First-principles data

Task: estimate the r²SCAN result for NiAs-type CuSn (metal: Zn, role: anode).
Answer: mean voltage with Zn down to 0.05 V 0.10 V, capacity for Zn down to 0.05 V 471 mAh/g and change of volume with Zn down to 0.05 V 85 %